{"compound": "otherwise H-terminated Si(110)", "system": "band of the Si-H stretch of SiH bonded to three Si (one mode per cell) at the reacting site before the step SiH3CH3(g) → SiH2CH3* + H* (at two bonded surface atoms (bare Si and bare Si)), simulation cell of 1.3 nm²", "method": "r2SCAN+rVV10", "mean bond length ⟨r⟩ of the stretching bonds [Å]": 1.493, "longitudinal interatomic force constant (Cartesian IFC) of the bond [eV/Å²]": 16.0}
{"compound": "gas-phase reaction Si(nPr)Cl3 + HF → SiFCl3 + C3H8", "method": "CCSD(T)//PBE0-D3(BJ)", "remark": "not checked against measurements; the barrier from the reactants' complex may be much higher", "HTS − ΣH(separated reactants) at 298 K, one step [kJ/mol]": 179.7}
{"compound": "wurtzite ZnO", "space_group": "P63mc", "system": "vacancy of O next to a vacancy of O, charge +1, spin 1/2, about C1 symmetry, nucleus: O with 4 Zn at 1.93 to 2.00 Å, 3.8 Å from the atom with the most spin", "method": "hybrid DFT (HSE06)", "remark": "this charge is never the stable one", "Np↑ − Np↓ in the atom's PAW sphere [electrons]": 0.017}
{"compound": "amorphous InGaZnO4", "system": "Ga atom (with a share of the trapped electrons; neighbours O at 1.85, 1.88 and 1.89 Å; nearest metal Zn at 2.48 Å; 1.71 Å from the defect) at an O vacancy (charge 0; the missing O was bonded to 1 Ga and 2 Zn; nearest metals Zn at 1.6 Å, Ga at 1.7 Å, Zn at 1.8 Å, Zn at 2.7 Å and Zn at 3.3 Å)", "method": "LAK ΔSCF on r2SCAN geometries", "remark": "not checked against measurements; a learned potential made the glass", "Ga 2p binding energy relative to the average for gallium in the defect-free film [eV]": -0.43}
{"compound": "thermal ALD of IrAl on Al/Ir-terminated IrAl(110) using Ir(CH₂CHCH₂)(CO)₃ and then AlH(CH₃)₂", "system": "doses: 10 Pa for 2 s then 100 Pa for 10 s, with 5 s purges", "method": "a mean-field microkinetic model on rev-vdW-DF2 (worse than guessing on published processes)", "remark": "this model missed its lab check; growth from the precursor alone may be false; the model has no sink for the precursor's carbon, so any that stays limits growth; no growth of IrAl, with solid C favoured; that may be false, as this functional puts deposition too far uphill", "net Al deposition per ALD cycle at 200 °C [atoms/nm²]": 0.00, "net Ir deposition per ALD cycle at 200 °C [atoms/nm²]": 0.00}
{"compound": "bare TiN(100) slab", "system": "reaction Ru(chd)(CO)3 → Ru(chd)(CO)2* + CO* (Ru(chd)(CO)3 = tricarbonyl(1,3-cyclohexadiene)ruthenium) at a full inhibitor layer of butanal (bound by butanal → C4H7O* + ½ H2; 5.6 per nm²), less one molecule per cell,, supercell area of 1.78 nm²", "method": "rev-vdW-DF2//r2SCAN+rVV10", "remark": "not checked against measurements", "ETS relative to the separated reactants [eV]": 1.69, "TS energy on the inhibited surface relative to that on the uninhibited surface, each at its best site [eV]": 2.15, "energy of the adsorbed products relative to the separated reactants [eV]": 1.16}
{"compound": "amorphous SiO₂ film surface with an areal OH density of 4.1/nm²", "system": "tetrakis(dimethylamido)zirconium adsorbed on a full inhibitor layer of (dimethylamino)trimethylsilane (bound by SiMe3(NMe2) + H* → SiC3H9* + C2H7N; 2.8 per nm²), less one molecule per cell,, supercell area of 1.45 nm²", "method": "ωB97M-V//r2SCAN+rVV10", "remark": "not checked against measurements; one patch of a glass that a learned potential made; the slab has a lower form", "energy change on adsorption of the intact molecule (negative if bound) [eV]": -0.85}
{"compound": "clean Mo(110)", "system": "tetraisopropoxohafnium adsorbed, supercell area of 1.54 nm²", "method": "transition-state theory on optB88-vdW//r2SCAN+rVV10", "remark": "not checked against measurements", "Arrhenius activation energy for molecular desorption (250 °C) [eV]": 3.38, "lg(k_des/s⁻¹), molecular desorption, T = 150 °C": -17.7, "lg(k_des/s⁻¹), molecular desorption, T = 250 °C": -10.0, "lg(k_des/s⁻¹), molecular desorption, T = 350 °C": -4.8, "lg(k_des/s⁻¹), molecular desorption, T = 450 °C": -1.1}
{"compound": "water attack facilitated by HF(aq) on the SiN_x model cluster SiF₃-NHSiH₃ with rupture of the Si–N bond", "system": "3 extra explicit H2O, [etchant] = 1 M, associative pathway", "method": "ωB97M-V/SMD//B3LYP-D4", "remark": "this method missed its lab check", "Gibbs free energy of the reactant complex relative to the separated reactants at 25 °C [kJ/mol]": 30.3, "Gibbs free energy of the first intermediate (adduct) relative to the separated reactants at 25 °C [kJ/mol]": 22.8, "free energy at 25 °C of the second activated complex (4 hydrogen transfers) relative to the sum of the individual reactant free energies [kJ/mol]": 26.6, "free energy of intermediate 2 (an adduct) with respect to the isolated reactants at 25 °C [kJ/mol]": -9.9, "ΔG(separated reactants → product complex) at 25 °C [kJ/mol]": -38.6}
{"compound": "AlN with 16.7% cation-site La doping in the layered-hexagonal (h-BN-type) phase, layers held planar", "system": "in-plane lattice fixed to that of wurtzite (0001) at -1% biaxial strain, one Al₄₀La₈N₄₈ special quasirandom structure", "method": "HSE06 on r2SCAN+rVV10 geometries", "remark": "not checked against measurements", "highest occupied level with respect to that of the wurtzite film, using the anions for alignment [eV]": 0.28, "conduction-band edge referenced to that of the wurtzite film, with anion-site alignment [eV]": -0.59}
{"compound": "H_i point defect near the interface of a-SiO₂ on a-InGaZnO₄", "system": "site in a-InGaZnO₄ at 0.9 Å from interface no. 1, bound to 1 O in the +1 state and to 2 Ga in the -1 state", "method": "DFT (r2SCAN)", "remark": "one site in one model; a metastable level in HSE06; the glass itself may hold the carrier; the same calculation in HSE06 missed its lab check", "(0/-1) charge transition level above the VBM of amorphous InGaZnO₄ [eV]": 0.84}
{"compound": "the Sc adatom on Sc/Si-terminated CrB-type ScSi(010)", "system": "ideal cut, lowest-energy termination", "method": "DFT (r2SCAN)", "remark": "not checked against measurements; uses lower magnetic states in which it wasn't relaxed", "hTST prefactor for jumps across [001] [THz]": 4.3, "ν_imag at the saddle point (magnitude), across [001] [THz]": 2.3}
{"compound": "Sc-doped polar orthorhombic HfO₂ (Pca2₁) with Sc on 6.25% of cation sites and charge-compensating vacancies on 1.56% of O sites", "system": "(111) film with εxx = εyy = +2% in the film plane, one quasirandom Hf₃₀Sc₂O₆₃ supercell, monodomain, index 1 for the long axis, index 3 for the polarization direction relative to fluorite", "method": "r2SCAN+rVV10", "remark": "not checked against measurements", "piezoelectric tensor element e33 [C m⁻²]": -1.24, "piezoelectric tensor element e31 [C m⁻²]": -2.34, "piezoelectric tensor element e32 [C m⁻²]": -1.60, "piezoelectric tensor element e15 [C m⁻²]": -0.37, "piezoelectric tensor element e24 [C m⁻²]": 0.63}
{"compound": "F_O defect in a-In-Ga-Zn-O with a cation ratio of In:Ga:Zn = 1:1:2", "system": "O site originally coordinated by Zn (1.97 Å) and three In (2.12, 2.17, 2.30 Å), EF at the CBM, referenced to ½F₂ and ½O₂", "method": "hybrid DFT (HSE06)", "remark": "a learned potential made the glass; not checked against measurements; one site in one model; includes a lasting rearrangement of the glass", "E_form, charge state -1 [eV]": -0.24}
{"compound": "wurtzite-type AlN substituted with zinc on 18.8% of the cation sites and compensating nitrogen vacancies on 6.25% of the nitrogen sites", "system": "stress-free, Al₃₉Zn₉N₄₅ SQS supercell, one configuration", "method": "DFT-PBEsol", "remark": "not checked against measurements", "a-axis length [Å]": 3.158, "unit-cell dimension along the c axis [Å]": 5.041}
{"compound": "Al₃Sc", "space_group": "Pm3̄m, cubic", "system": "one B atom captured by the Sc monovacancy, B adjacent to 4 Al and 1 Sc, including the cost of creating the vacancy, alpha-rhombohedral boron as B source, elemental reservoir for the removed Sc", "method": "DFT (r2SCAN)", "remark": "not checked against measurements; a site further from the vacancy may bind it more", "dissolution energy neglecting zero-point vibrations [eV]": 4.03}